We ran DFT (LDA) on WMoSe4 (space group P-6m2) and found that its directionally averaged hole effective mass (harmonic mean) is 0.887 m0.
When ordered Ta0.5Nb0.5MoP2 (space group Imm2) ((100) in-plane biaxial strain of +1.6%) is calculated with DFT-PBE, the longest Mo–neighbour distance in the first coordination sphere is 2.499 Å and the strain along the (100) plane normal is -1.330 %.